When Mg-Hf co-doped wurtzite AlN with 25% Mg and 25% Hf on the cation sites (zero stress, one Al<sub>24</sub>Mg<sub>12</sub>Hf<sub>12</sub>N<sub>48</sub> special quasirandom structure (SQS)) is calculated with LDA (remark: not checked against measurements), the a-axis lattice parameter is 3.310 Å and the unit-cell parameter c is 4.895 Å.